Q: What does DFT-PBE give for nitrogen at the sulfur position in silver sulfide Ag$_2$S (#63) (site fraction 1/8)?
A: The ΔE$_{sub}$ is 3.33 eV.